First-principles data

Task: estimate the PET-OMAD-S+D3(BJ) (machine-learned potential) result for PbBrI (space group R-3m, no. 166) (+2% biaxial strain in the (0001) plane, other dimensions held).
Answer: ΔE vs. the undeformed cell 3.358 meV atom⁻¹ and direction-averaged in-plane stress σip (positive for tension) 0.730 GPa

Q: What does r2SCAN+D3(BJ) give for 3R-MoSe2 (space group R3m) (+0.5% uniaxial strain along [1-100])?
A: The ΔE vs. the undeformed cell is 0.269 meV atom⁻¹ and the stress along the uniaxial loading direction (positive for tension) is 0.844 GPa.

Task: estimate the vdW-DF-C09 result for ScGaAlN3 (space group I4mm, no. 107) (+1.6% uniaxial strain along [001], other dimensions held).
Answer: ΔE vs. the undeformed cell 2.804 meV atom⁻¹ and stress along the uniaxial loading direction (positive for tension) 5.554 GPa

Task: estimate the PBEsol result for ScGaAl2N4 (space group P-42m, no. 111) (-4.5% uniaxial strain along [001]).
Answer: ΔE vs. the undeformed cell 8.181 meV atom⁻¹ and stress along the uniaxial loading direction (positive for tension) -4.421 GPa